DFT results

PdHf2O5 (P2/m) by r2SCAN → E_form -2.86 eV per atom
Ni2Sb2Te5 (P-6m2) by r2SCAN+rVV10 → E_form -0.08 eV per atom
bismuth palladium hafnium oxide (Bi2PdHfO6) (P1, No. 1) by r2SCAN+rVV10 → E_form -1.80 eV per atom
lanthanum molybdenum oxide (La7Mo7O30) (R-3, No. 148) by r2SCAN+U → E_form -2.84 eV per atom